At the r²SCAN+rVV10 and r²SCAN level, K2P2S6 in Immm, #71 shows an electron Fröhlich coupling constant of 2.71, an e⁻ polaron binding energy of 57 meV, a polaron mass for electrons of 1.3 m0, a dimensionless Fröhlich hole–phonon coupling constant of 3.40, a hole polaron stabilization energy of 72 meV and a mean polar LO phonon energy of 21 meV.